Calculated properties

formula; symmetry; case; method; remark; ⁷³Ge quadrupolar coupling constant [MHz]
rutile GeO2; P42/mnm; As on Ge's site, charge 0, spin 1/2, about D2h symmetry, nucleus: Ge with 6 O at 1.87 to 1.92 Å, 2.9 Å from the atom with the most spin, mean of 2 alike; DD-PBE0 on HSE06 geometries; "this charge is never the stable one; the sign means little, as η is near 1"; 17.7